First-principles data

[r2SCAN molecular dynamics] bare monoclinic HfO2(-111), one impact of a neutral 25 eV F atom, incident along the normal, on a line that passes 0.80 Å from O 1.2 Å below the top and 1.59 Å from Hf 1.2 Å below the top, slab at 0 K (remark: not checked against measurements; one trajectory, not a mean): relaxed F depth below the highest host atom (negative above), for the F that stays = 2.5 angstrom, broken-bond count in the slab among the atoms that remain, after relaxation = 3, new-bond count of the slab between retained atoms, after relaxing = 2